HSE gives a neutral Ir vacancy in IrRh7 [Fm-3m] (32-atom cell, Rh-rich) (remark: doubtful: it includes the strain energy of another functional's geometry) a formation enthalpy of 1.88 eV.
PET-MAD-S 1.6 (machine-learned potential) predicts that the neutral Sb vacancy (next to 1 Ga and 3 In) in rhombohedral In3GaPSb3 [R3m] (32 atoms per supercell, pure elements as reference) has a formation enthalpy of 2.21 eV.
r2SCAN+SOC gives a neutral Ti vacancy (site 1 of 2) in Ti3NbRu4 [P4/mmm] (32-atom cell, from the pure elements) (remark: doubtful) a formation enthalpy of 3.15 eV.
r2SCAN+SOC gives neutral interstitial B in cubic Ca6InO8 [Fm-3m] (30 atoms per supercell, pure elements as reference) (remark: doubtful: it includes the strain energy of another functional's geometry) a formation enthalpy of -5.12 eV.
HSE gives a neutral Se antisite on the S site in tetragonal HgZn2SSe2 [I-4m2] (30 atoms per supercell, pure elements as reference) (remark: doubtful: it includes the strain energy of another functional's geometry) a formation enthalpy of 0.09 eV.
r²SCAN gives a neutral Y antisite on the Cu site in trigonal CaYCu2Ge2 [P-3m1] (24 atoms per supercell, pure elements as reference) a formation enthalpy of 0.92 eV.
r²SCAN predicts that the neutral Ag vacancy (next to 5 Ag, 5 Al and 2 Y) in monoclinic YAg7Al5 [C2] (26 atoms per supercell, pure elements as reference) has a formation enthalpy of 0.97 eV.
GGA-PBEsol gives the neutral O vacancy in tetragonal La2O [P4/mmm] (24-atom simulation cell, La-rich chemical potentials) a formation enthalpy of 0.66 eV.
r²SCAN gives the neutral Zn vacancy (14-fold site) in tetragonal BaLa2Zn3 [P4/mmm] (24 atoms per supercell, pure elements as reference) a formation enthalpy of 1.19 eV.
rVV10 gives the neutral Te vacancy (site 3 of 4) in trigonal NbW3Se4Te4 [P3m1] (36 atoms per supercell, pure elements as reference) a formation enthalpy of 1.65 eV.
r²SCAN gives a neutral native Co interstitial in monoclinic NbCo2Te3 [P21/m] (24 atoms per supercell, pure elements as reference) (remark: doubtful: it includes the strain energy of another functional's geometry) a formation enthalpy of 0.45 eV.
HSE gives a neutral native Sn interstitial in tetragonal SnSi4CGe4 [I-4m2] (50 atoms per supercell, pure elements as reference) (remark: doubtful: it includes the strain energy of another functional's geometry) a formation enthalpy of 4.40 eV.
PET-OMAD-S (machine-learned potential) gives a neutral Al antisite on the Cu site (site 3 of 3) in trigonal Ti5Cu3Al2 [P3m1] (40 atoms per supercell, pure elements as reference) a formation enthalpy of -0.26 eV.
r²SCAN gives the neutral Ti vacancy in cubic Ti2NbSn [Fm-3m] (32 atoms per supercell, pure elements as reference) a formation enthalpy of 2.03 eV.
HSE gives a neutral Cu antisite on the Al site in rhombohedral Nb2CuAl3 [R-3m] (24 atoms per supercell, pure elements as reference) (remark: doubtful: it includes the strain energy of another functional's geometry) a formation enthalpy of 1.04 eV.
HSE predicts that a neutral Pu vacancy in PuTe2 [P4/nmm] (24-atom cell, Te-rich) (remark: doubtful: it includes the strain energy of another functional's geometry) has a formation enthalpy of 0.16 eV.
DFT-LDA predicts that a neutral Pb antisite on the S site in monoclinic Cs2Pb2STe2 [C2/m] (28 atoms per supercell, pure elements as reference) (remark: doubtful: it includes the strain energy of another functional's geometry) has a formation enthalpy of 3.37 eV.
PET-OMat-S (machine-learned potential) gives a neutral Cu vacancy (site 2 of 2) in Cu3Si [Pmmn] (32-atom cell, Si-rich) a formation enthalpy of 0.55 eV.
r²SCAN predicts that a neutral P antisite on the In site (site 1 of 7) in orthorhombic In7N2PAs4 [Imm2] (28 atoms per supercell, pure elements as reference) has a formation enthalpy of 0.71 eV.
r2SCAN+rVV10 gives the neutral Ta vacancy in trigonal Ba3ScTa2O9 [P-3m1] (30 atoms per supercell, pure elements as reference) a formation enthalpy of 12.65 eV.
SCAN predicts that neutral interstitial N in hexagonal Mg15Bi [P-6m2] (32-atom simulation cell, Bi-rich chemical potentials) (remark: doubtful: it includes the strain energy of another functional's geometry) has a formation enthalpy of -1.93 eV.
r2SCAN+D3(BJ)-ATM predicts that the neutral O vacancy (next to 2 Mg and 2 Zn) in monoclinic Mg2CdZn2O5 [C2] (30 atoms per supercell, pure elements as reference) has a formation enthalpy of 5.17 eV.
r²SCAN gives a neutral Ru antisite on the Cu site (site 1 of 8) in trigonal RuCu8Al3 [P3m1] (36 atoms per supercell, pure elements as reference) (remark: doubtful) a formation enthalpy of 0.24 eV.
GGA-PBEsol gives a neutral Zn antisite on the Mg site in rhombohedral MgCd2ZnS4 [R3m] (32 atoms per supercell, pure elements as reference) a formation enthalpy of 1.26 eV.